DFT results

When a neutral interstitial O atom (O_i) in Ga4Al4NP7 in Cm (32-site supercell, all Δμ = 0 relative to the elemental phases) is calculated with MACE-MPA-0 (machine-learned potential), the formation energy is -2.3 eV. When In5AlP2As4 in Cm is calculated with r2SCAN, the lattice constant a is 18.37 Å, the lattice constant b is 4.220 Å and the lattice constant c is 8.443 Å. We ran HSE06 on a neutral vacancy on the O sublattice (V_O) (next to 1 Bi, 1 Ir and 1 Sc) in Sc2IrBiO8 in Cmmm (24-atom simulation cell) (remark: not the ground state) and found that its computed gap between filled and empty levels is 1.470 eV, its net spin moment of the cell is 4 μB and its largest spin moment on one atom is 1.216 μB. We ran HSE06 on a neutral I vacancy (4-fold site) in Na2YAgI6 in R3 (30-atom cell, from the pure elements) (remark: doubtful: it includes the strain energy of another functional's geometry) and found that its formation energy is 3.1 eV.